- adsorbed Ta(CH₃OH)(CH₃O)(NH) species on the N-terminated (10-11) facet of ε-phase TaN: optB88-vdW//rev-vdW-DF2 (remark: the same calculation in rev-vdW-DF2 missed its lab check) formation energy relative to Ta(s), CH₄(g), H₂O(g), NH₃(g) and H₂(g) -2.20 eV
- amorphous indium-gallium oxide (1:2 In:Ga), O atom (bonded to 1 In and 2 Ga; 2.47 Å from the defect) at interstitial H (charge -1; as H on metal; nearest metals In at 1.9 Å, In at 1.9 Å, Ga at 2.7 Å, Ga at 2.8 Å and Ga at 3.3 Å): HSE06 on r²SCAN geometries (remark: such values missed their lab check; a learned potential made the glass; usually not the lowest form at this charge) C_Q(¹⁷O) 5.76 MHz
- SiH₂Cl₂ on the unpassivated (111) face of bixbyite-phase In₂O₃, undissociated, 0.56 molecules/nm²: RPBE-D3//r²SCAN+rVV10 (remark: not checked against measurements; at best metastable, as a reacted form is lower in r2SCAN+rVV10) binding energy to the surface (negative if bound) -0.55 eV
- second intermediate in the aqueous cleavage of the Si-N bond of Si(NHSiH3)(OSiH3)(OH)-NHSiH3 (a cluster model of silicon oxynitride) by HF2⁻, 3 further explicit waters, etchant at 1 mol/L, associative path; at this point: adduct: B3LYP-D4/C-PCM Si–N(leaving group) distance 1.728 angstrom, d(Si–F) of the new bond 1.722 angstrom, angle of the new bond relative to the bond to the leaving group 90 deg
- one W atom adsorbed on suspended graphene with an SW(55-77) defect: HSE06+rVV10 on r²SCAN+rVV10 geometries (remark: the same calculation in r2SCAN+rVV10 missed its lab check) binding strength at the deepest site, measured from the isolated atom (positive if bound) 2.91 eV, ΔETS for atom permeation, referenced to the gas-phase atom 0.21 eV, energy at the most stable site relative to an adatom on the pristine sheet -2.36 eV, transition-state energy of through-layer migration, adatom on the pristine layer as reference 0.76 eV
- Al₂O₃ film on the Ge(001) substrate, mean line of the regular Ge atoms inside the Ge in a stack: PBEsol on HSE06 geometries (remark: one small model of the interface) site-to-site standard deviation of the initial-state Ge 2p binding energy shift 0.06 eV
- AlH(CH3)F adsorbed on Al/Ir-terminated IrAl(110): detailed balance with unit sticking on RPBE//rev-vdW-DF2 (remark: the same calculation in rev-vdW-DF2 missed its lab check on binding energies; a bond is so stretched that an adsorbate may be little more than its pieces) base-10 logarithm of the desorption rate constant in s⁻¹ at 200 °C -8.2, base-10 logarithm of the desorption rate constant in s⁻¹ at 300 °C -3.8, base-10 logarithm of the desorption rate constant in s⁻¹ at 400 °C -0.6
- amorphous AlF₃ (a-AlF₃), reaction Al(hfac)* + F* + Hhfac(g) → Al(hfac)2* + HF(g) at a top Al atom (originally bonded to 5 F), cell area 1.39 nm²: HSE06-D3(BJ)//r²SCAN+rVV10 (remark: not checked against measurements; crowded by its periodic images; one site of one small amorphous model) reaction energy of the ligand's uptake -0.19 eV